SrGe$_3$ in I4/mmm, no. 139
functional: DFT-r2SCAN
crystallographic density D$_x$: 5.57 g/cm^3
formation energy with respect to competing phases: 144 meV atom⁻¹
cohesive energy of the solid: 3.64 eV/atom
DOS at the Fermi level: 0.38 per eV per atom

Cu$_4$GeO$_4$ in P4$_2$/n, no. 86
functional: DFT-r2SCAN
crystallographic density D$_x$: 5.99 g/cm^3
formation energy with respect to competing phases: 90 meV atom⁻¹
cohesive energy of the solid: 4.28 eV/atom